| Compound | Space group | Method | Lattice parameter along the a axis [angstrom] |
|---|---|---|---|
| cubic GaCoFe2 | F-43m, No. 216 | PBE | 5.730 |